Calculated properties

Task: estimate the PET-OMat-S (machine-learned potential) result for GaAl2Cu3Te6 (P31m, #157).
Answer: bulk modulus B 46 GPa

Q: What does DFT-r2SCAN give for Ni3Pt2Co2 (C2/m, #12)?
A: The bulk modulus B is 222 GPa.

Q: What does DFT-HSE06 give for La6C2BiSb (Fm-3m)?
A: The bulk modulus B is 67 GPa.

Task: estimate the PET-OMAD-S (machine-learned potential) result for Sn2AuPd3Sb6 (R-3, #148).
Answer: bulk modulus B 87 GPa

Task: estimate the DFT-PBEsol result for HfV3C4 (R-3m).
Answer: bulk modulus B 301 GPa

Task: estimate the DFT-r2SCAN result for ZnInLaTe3 (P2_1/m, #11).
Answer: bulk modulus B 20 GPa

Q: What does DFT-PBEsol give for GaRuV (I4mm, #107)?
A: The bulk modulus B is 214 GPa.

Task: estimate the PET-MAD-S 1.6 (machine-learned potential) result for Cu10Au5Ag (Immm, #71).
Answer: bulk modulus B 131 GPa

Q: What does SevenNet-0 (machine-learned potential) give for WPd8 (I4/mmm)?
A: The bulk modulus B is 173 GPa.

Task: estimate the MACE-MPA-0 (machine-learned potential) result for Al6RuIrTa4 (P-3m1, #164).
Answer: bulk modulus B 187 GPa

Task: estimate the SevenNet-l3i5 (machine-learned potential) result for Bi3InTe4 (I4/mmm, #139).
Answer: bulk modulus B 41 GPa

Q: What does DFT-PBEsol give for BiIn3Au3Sb2 (P3m1, #156)?
A: The bulk modulus B is 76 GPa.